DFT results

formula & symmetry & system & theory & remark & result \\
\hline
Ga7AlAs8 & F-43m & Cu on Al's site, an ordered alloy & DD-RSH-CAM & this method missed its lab check on levels & PL band width W(300 K) for hole capture by the -2 state 0.22 eV \\
Zn4SeS3 & P-43m & Bi_S center, ordered phase of the alloy & HSE & not checked against measurements & PL band width W(300 K) for hole capture by the -1 state 0.37 eV \\